Calculated properties

crystal; space group; theory; result
LaFeGa4; Cmcm; r²SCAN; average volume per atom 18.8 A^3/atom
KHg2F6; C2/m; r2SCAN+rVV10; density of states at the Fermi level 0.29 per eV per atom
AgBiSn2Se4; No. 10; r2SCAN+rVV10; theoretical band-gap energy 0.00 eV
Ca2AgAuBi2; No. 6; r2SCAN+rVV10; theoretical band gap in the presence of spin-orbit coupling 0.00 eV
Au2TiAl; P4/mmm; r²SCAN; mean ε2 over 800–2500 nm (interband only, no Drude term) 23
BaAu2SnSe4; No. 20; r2SCAN+rVV10; "single-crystal elastic constant C44 9.1 GPa; single-crystal elastic constant C55 19.8 GPa; single-crystal elastic constant C66 16.0 GPa"
Th2AmO6; P-3m1; r²SCAN; formation energy from the elements -3.80 eV/atom
NiCoS4; No. 14; r²SCAN; "single-crystal elastic constant C44 73.1 GPa; single-crystal elastic constant C55 75.0 GPa; single-crystal elastic constant C66 74.9 GPa; single-crystal elastic constant C15 -0.4 GPa; single-crystal elastic constant C25 -4.9 GPa; single-crystal elastic constant C35 7.3 GPa"
Zr2AlSn3; No. 38; r²SCAN; "reflectivity (450 nm) 53 %; reflectivity (550 nm) 52 %; reflectivity (633 nm) 52 %; reflectivity (650 nm) 52 %"
K3AgF6; P21/c; r²SCAN; average spin moment per Ag atom including induced moments 2 μ_B
In2AlN3; Cmc21; r2SCAN shifted to the HSE06 gap; "a-axis refractive index at 589 nm 2.67; refractive index along the b axis at 589 nm 2.67; n_c(589 nm) 2.66"
CoRuIr3; No. 12; r²SCAN; "cobalt site moment 2.07 μ_B; ruthenium site moment -0.10 μ_B"